Calculated properties

| Compound | Space group | Case | Functional | Computed widest gap in the density of states around E_F [eV] | Computed energy of the lowest unoccupied state relative to the highest occupied state [eV] |
|---|---|---|---|---|---|
| Cu2CdSnTe4 | I-42m | Al-on-Cd substitution, 1-in-4 replacement | HSE | 0.253 | 0.000 |